First-principles data

Task: estimate the PBEsol result for In3AlN4 in R3m.
Answer: lattice constant a 3.415 Å, lattice constant c 33.77 Å, density 6.244 g/cm³, mean distance to the nearest neighbour 2.051 Å, shortest distance from N to its first shell of neighbours 1.866 Å and longest distance from N to its first shell of neighbours 2.185 Å

Q: What does PBEsol give for Cd4S2SeTe in R3m (-1% biaxial strain in the (0001) plane)?
A: The lattice constant a is 4.238 Å, the lattice constant c is 42.50 Å, the density is 5.429 g/cm³, the mean distance to the nearest neighbour is 2.568 Å, the shortest distance from Cd to its first shell of neighbours is 2.505 Å and the longest distance from Cd to its first shell of neighbours is 2.804 Å.

Q: What does r2SCAN give for Co₃NiSi₈ in #12?
A: The lattice constant a is 12.50 Å, the lattice constant b is 3.761 Å, the lattice constant c is 6.513 Å, the density is 5.070 g/cm³, the mean distance to the nearest neighbour is 2.294 Å and the β of the conventional cell is 100.0 °.

Q: What does PBEsol give for CoCu in #187 (ε_biax = -0.8% in the (112̄0) plane)?
A: The lattice constant a is 2.449 Å, the lattice constant c is 4.136 Å, the density is 9.391 g/cm³, the mean distance to the nearest neighbour is 2.449 Å, the shortest distance from Cu to its first shell of neighbours is 2.449 Å and the longest distance from Cu to its first shell of neighbours is 2.513 Å.

Task: estimate the PBEsol result for ordered Ge₀.₅Si₀.₅C in #160 (ε_biax = -1% in the (112̄0) plane).
Answer: lattice constant a 3.134 Å, lattice constant c 15.31 Å, density 4.740 g/cm³, mean distance to the nearest neighbour 1.890 Å, shortest distance from Ge to its first shell of neighbours 1.933 Å and longest distance from Ge to its first shell of neighbours 1.971 Å

Task: estimate the PBE result for MgSnTa₂O₈ in #38 (ε_biax = -0.5% in the (010) plane).
Answer: lattice constant a 6.328 Å, lattice constant b 5.701 Å, lattice constant c 9.336 Å, density 6.240 g/cm³, mean distance to the nearest neighbour 1.930 Å and shortest distance from Ta to its first shell of neighbours 1.838 Å

Q: What does PBE+U give for RbKVF₆ in #4?
A: The lattice constant a is 5.949 Å, the lattice constant b is 9.801 Å, the lattice constant c is 6.049 Å and the β of the conventional cell is 119.4 °.

Q: What does r²SCAN+D3(BJ) give for HfPtSe₄ in #10 (ε_biax = +0.5% in the (100) plane)?
A: The lattice constant a is 6.040 Å, the lattice constant b is 3.760 Å, the lattice constant c is 6.225 Å, the density is 8.101 g/cm³, the mean distance to the nearest neighbour is 2.567 Å and the shortest distance from Hf to its first shell of neighbours is 2.659 Å.

Q: What does r2SCAN give for PbZr₃C₂Ge₂ in #35?
A: The lattice constant a is 6.897 Å, the lattice constant b is 8.587 Å, the lattice constant c is 6.012 Å, the density is 6.064 g/cm³ and the mean distance to the nearest neighbour is 2.279 Å.

Q: What does PBE give for ordered TiPtSi₀.₅Ge₀.₅ in #115 (ε_biax = +1.6% in the (001) plane)?
A: The lattice constant a is 4.267 Å, the lattice constant c is 11.67 Å, the density is 9.167 g/cm³, the mean distance to the nearest neighbour is 2.574 Å, the shortest distance from Pt to its first shell of neighbours is 2.553 Å and the longest distance from Pt to its first shell of neighbours is 2.615 Å.

Q: What does PBE give for ordered Cd₀.₅Hg₀.₅Se₀.₅Te₀.₅ in #25 (ε_biax = -3% in the (001) plane)?
A: The lattice constant a is 4.411 Å, the lattice constant b is 4.419 Å, the lattice constant c is 6.664 Å, the density is 6.642 g/cm³, the mean distance to the nearest neighbour is 2.730 Å and the shortest distance from Te to its first shell of neighbours is 2.822 Å.

Task: estimate the PBE+D3(BJ) result for WPBr in P-6m2.
Answer: lattice constant a 3.166 Å, lattice constant c 12.29 Å, density 9.176 g/cm³ and mean distance to the nearest neighbour 2.547 Å

Task: estimate the PBEsol result for Zr₆Al₂CO in #12 (ε_biax = +2.4% in the (001) plane).
Answer: lattice constant a 11.67 Å, lattice constant b 3.451 Å, lattice constant c 8.843 Å, density 5.869 g/cm³, mean distance to the nearest neighbour 2.410 Å and shortest distance from C to its first shell of neighbours 2.263 Å

Q: What does PBE give for InCu₇O₄ in #12 (+0.5% [001] uniaxial strain)?
A: The lattice constant a is 6.398 Å, the lattice constant b is 6.045 Å, the lattice constant c is 9.264 Å, the density is 5.860 g/cm³, the mean distance to the nearest neighbour is 1.909 Å and the shortest distance from In to its first shell of neighbours is 2.545 Å.

Q: What does PBE give for CsY₂CAs in #99 (ε_biax = -0.5% in the (001) plane)?
A: The lattice constant a is 4.772 Å, the lattice constant c is 7.647 Å, the density is 3.792 g/cm³, the mean distance to the nearest neighbour is 2.734 Å, the shortest distance from Cs to its first shell of neighbours is 3.426 Å and the longest distance from Cs to its first shell of neighbours is 3.426 Å.

Task: estimate the LDA result for Al₄HfZrC₅ in #160 (pressure: 4.5 GPa).
Answer: lattice constant a 3.280 Å, lattice constant c 40.19 Å, density 5.823 g/cm³, mean distance to the nearest neighbour 2.053 Å, shortest distance from Al to its first shell of neighbours 1.914 Å and longest distance from Al to its first shell of neighbours 2.141 Å